DFT results

| Compound | Symmetry | System | Functional | Result |
|---|---|---|---|---|
| Ti3Au | P4/mmm | on the lattice of Zr3Au | OFR2 | density of electronic states g(E) within roughly 0.2 eV on either side of the Fermi level 1.347 states/eV per atom; average v_F 1.678 10⁵ m/s |
| Ni5IrGe3 | Amm2 | - | r²SCAN | density of electronic states g(E) within roughly 0.2 eV on either side of the Fermi level 0.347 states/eV per atom; Hill-averaged shear modulus G_H 73.01 GPa; VRH Young's modulus 195.8 GPa; Hill-averaged Poisson ratio 0.341; polycrystalline P-wave velocity 5.315 km/s; speed of sound (shear waves, polycrystal) 2.610 km/s |
| trigonal Ta2TiSi2C5 | P3m1 | P = 10 GPa | HSE06 | density of electronic states g(E) within roughly 0.2 eV on either side of the Fermi level 0.203 states/eV per atom |
| hexagonal molybdenum phosphide (MoP) | P6_3/mmc | - | r²SCAN | density of electronic states g(E) within roughly 0.2 eV on either side of the Fermi level 0.405 states/eV per atom; average v_F 6.109 10⁵ m/s |